Calculated properties

## methylated amorphous SiO2 (a model of SiOCH), with 2.8 Si-CH3 and 1.4 OH per nm², reaction [C2H3O2]* + Ru(EtCp)2 → EtCp* + [C2H3O2]Ru(EtCp) (Ru(EtCp)2 = bis(ethylcyclopentadienyl)ruthenium) at a full inhibitor layer of acetic acid (bound by AcOH + OH* → C2H3O2* + H2O; 0.7 per nm²), 1.45 nm² cell, gas at 10 Pa
transition-state theory on optB88-vdW//r²SCAN+rVV10 results
remark: not checked against measurements; a higher saddle may lie on the way; from a constrained structure, not a true saddle; one patch of a glass that a learned potential made; the slab may have a lower form; with estimated vibrations
log10 k_fwd (k_fwd in s⁻¹, adsorbed reactant) at 250 °C: -15.0

## beta-Si₃N₄ (0001) with 6.0 OH and 6.0 NH groups per nm², reaction Ru(PhEt)(Et-chd) → RuC8H12(H)* + C8H10* (addition of the surface's N-H to its Et-chd ligand and its Ru, with what it took from the surface in brackets, in which further bonds part too; Ru(PhEt)(Et-chd) = (1-ethyl-1,4-cyclohexadiene)(ethylbenzene)ruthenium), 1.50 nm² periodic slab, gas held at 10 Pa
transition-state theory on optB88-vdW//r²SCAN+rVV10 results
remark: r2SCAN+rVV10 missed its lab check on sticking probabilities; a higher saddle may lie on the way; a lower path may exist; a spin crossing wasn't calculated; the slab has a lower form; with estimated vibrations
log10 k_fwd (k_fwd in s⁻¹, adsorbed reactant) at 250 °C: -11.7

## clean Ru(0001), reaction Hf(NMe2)4 → Hf(NMe2)3* + NMe2* (Hf(NMe2)4 = tetrakis(dimethylamido)hafnium) at a full inhibitor layer of benzenethiol (bound by PhSH → C6H5* + S* + ½ H2; 1.9 per nm²), 1.57 nm² periodic slab, gas held at 10 Pa
transition-state theory on optB88-vdW//r²SCAN+rVV10 results
remark: not checked against measurements; an unconfirmed saddle; the inhibitors move aside, over an unknown barrier; with estimated vibrations
log10 k_fwd (k_fwd in s⁻¹, adsorbed reactant) at 250 °C: -9.0

## amorphous Al₂O₃ surface with an OH density of 7.2 nm⁻², reaction O-H* + AlMe2(OiPr) → O-AlMe(OiPr)* + CH4 (AlMe2(OiPr) = isopropoxodimethylaluminium) at a full inhibitor layer of (dimethylamino)trimethylsilane (bound by SiMe3(NMe2) + H* → SiC3H9* + C2H7N; 2.7 per nm²), less one molecule per cell,, 1.11 nm² periodic slab, gas held at 10 Pa
transition-state theory on rev-vdW-DF2//r²SCAN+rVV10 results
remark: not checked against measurements; one patch of a glass that a learned potential made; the slab has a lower form; with estimated vibrations
log10 k_fwd (k_fwd in s⁻¹, adsorbed reactant) at 250 °C: 7.9

## amorphous HfO₂ surface with 6.7 OH groups per nm² following the reaction MoOCl₄ → MoOCl₃* + Cl*, reaction MoOCl3* + H2 → MoHCl3(OH)* (with further changes of bonds), 1.19 nm² periodic slab, gas held at 10 Pa
transition-state theory on HSE06-D3(BJ)//r²SCAN+rVV10 results
remark: not checked against measurements; one patch of a glass that a learned potential made; other bonds change too; the precursor's own reaction is doubtful; the reference surface relaxed to a lower form; with estimated vibrations
log10 k_fwd (k_fwd in s⁻¹, adsorbed reactant) at 250 °C: -9.0

## pristine TiN(100), reaction AlMe2(OiPr) → C5H12AlO* + H* (by C-H scission, with the H going to the surface's N; AlMe2(OiPr) = isopropoxodimethylaluminium), 1.16 nm² periodic slab, gas held at 10 Pa
transition-state theory on rev-vdW-DF2//r²SCAN+rVV10 results
remark: this method missed its lab check on sticking probabilities
log10 k_fwd (k_fwd in s⁻¹, adsorbed reactant) at 250 °C: -0.1